gallium zinc oxide (amorphous, 1 Ga per 1 Zn), Zn atom (bonded to 4 O; 2.89 Å from the defect) at an O vacancy (charge 0; the missing O was bonded to 1 Ga and 2 Zn; nearest metals Ga at 1.5 Å, Zn at 1.6 Å, Zn at 1.8 Å, Zn at 2.9 Å and Zn at 3.8 Å); HSE06 on r²SCAN geometries (remark: such values missed their lab check; a learned potential made the glass); ⁶⁷Zn quadrupole coupling constant (C_Q): 27.3 MHz
gallium zinc oxide (amorphous, 1 Ga per 5 Zn), Zn atom (bonded to 4 O; 3.16 Å from the defect) at an O vacancy with one H 2.3 Å away (charge -1; as H on metal; the missing O was bonded to 2 Ga and 1 Zn; the metals nearest to the vacant site are Ga at 1.6 Å, Ga at 1.8 Å, Zn at 2.5 Å, Zn at 2.9 Å and Zn at 3.3 Å); r²SCAN (remark: such values missed their lab check; a learned potential made the glass; metals trap two of the electrons, and in HSE06 such forms are almost never as stable as charge +1); ⁶⁷Zn quadrupole coupling constant (C_Q): 15.0 MHz; asymmetry η_Q of the quadrupole coupling tensor: 0.18
amorphous 1:3:6 indium-gallium-zinc oxide, Zn atom (bonded to 4 O at 1.90 to 2.01 Å), sample 6, generated by quenching, no defect introduced; r²SCAN with semicore states (remark: such values missed their lab check; a learned potential made the glass); ⁶⁷Zn quadrupole coupling constant (C_Q): 19.4 MHz
indium zinc oxide (amorphous, 1 In per 5 Zn), Zn atom (with a share of the trapped electrons; neighbours O at 2.00, 2.03 and 2.06 Å; nearest metal Zn at 2.53 Å; 1.88 Å from the defect) at an O vacancy holding one H (charge -1; as H on metal; the missing O was bonded to 4 Zn; nearest metals Zn at 1.7 Å, Zn at 1.8 Å, Zn at 1.9 Å, Zn at 2.1 Å and Zn at 3.2 Å); r²SCAN (remark: such values missed their lab check; a learned potential made the glass; it may ionize in a larger cell; metals trap two of the electrons, and in HSE06 such forms are almost never as stable as charge +1); ⁶⁷Zn quadrupole coupling constant (C_Q): -11.5 MHz; asymmetry η_Q of the quadrupole coupling tensor: 0.23
gallium zinc oxide (amorphous, 1 Ga per 2 Zn), Zn atom (bonded to 4 O; 3.63 Å from the defect) at an O vacancy (charge +2; the missing O was bonded to 1 Ga and 2 Zn; nearest metals Zn at 2.3 Å, Zn at 2.6 Å, Ga at 2.9 Å, Zn at 3.1 Å and Zn at 3.1 Å); HSE06 on r²SCAN geometries (remark: such values missed their lab check; a learned potential made the glass; the sign means little, as η is near 1); ⁶⁷Zn quadrupole coupling constant (C_Q): -28.5 MHz
indium zinc oxide (amorphous, 1 In per 2 Zn), Zn atom (with a share of the trapped electrons; neighbours O at 1.90, 2.03 and 2.09 Å; nearest metal Zn at 2.43 Å; 2.95 Å from the defect) at interstitial H (charge -1; as a hydroxyl; nearest metals Zn at 2.5 Å, Zn at 2.5 Å, In at 2.7 Å, In at 2.9 Å and Zn at 3.0 Å); r²SCAN (remark: such values missed their lab check; a learned potential made the glass; it may ionize in a larger cell; metals trap two of the electrons, and in HSE06 such forms are almost never as stable as charge +1; includes a lasting rearrangement of the glass); ⁶⁷Zn quadrupole coupling constant (C_Q): -18.9 MHz; asymmetry η_Q of the quadrupole coupling tensor: 0.56
amorphous 2:1:3 indium-gallium-zinc oxide, Zn atom (neighbours O at 1.95, 2.01 and 2.02 Å; H at 1.68 Å; nearest metal Zn at 2.67 Å; 1.68 Å from the defect) at interstitial H (charge -1; as H on metal; nearest metals Zn at 1.7 Å, Zn at 1.9 Å, Zn at 2.5 Å, Zn at 2.8 Å and Zn at 3.1 Å); LAK on r²SCAN geometries (remark: such values missed their lab check; a learned potential made the glass; usually not the lowest form at this charge; includes a lasting rearrangement of the glass); ⁶⁷Zn quadrupole coupling constant (C_Q): 17.6 MHz; asymmetry η_Q of the quadrupole coupling tensor: 0.53
indium zinc oxide (amorphous, 1 In per 3 Zn), Zn atom (bonded to 3 O and 1 H; to 4 O without the defect; 1.78 Å from the defect) at an O vacancy holding one H (charge +1; as H on metal; the missing O was bonded to 4 Zn; nearest metals Zn at 1.9 Å, Zn at 2.0 Å, Zn at 2.1 Å, Zn at 2.7 Å and Zn at 3.4 Å); r²SCAN (remark: such values missed their lab check; a learned potential made the glass); ⁶⁷Zn quadrupole coupling constant (C_Q): -15.5 MHz; asymmetry η_Q of the quadrupole coupling tensor: 0.85
gallium zinc oxide (amorphous, 2 Ga per 1 Zn), Zn atom (bonded to 4 O; to 5 O without the defect; 3.87 Å from the defect) at interstitial H (charge -1; as a hydroxyl; nearest metals Ga at 2.2 Å, Ga at 2.2 Å, Zn at 2.4 Å, Ga at 2.9 Å and Ga at 3.1 Å); LAK on r²SCAN geometries (remark: such values missed their lab check; a learned potential made the glass; metals trap two of the electrons); ⁶⁷Zn quadrupole coupling constant (C_Q): 17.6 MHz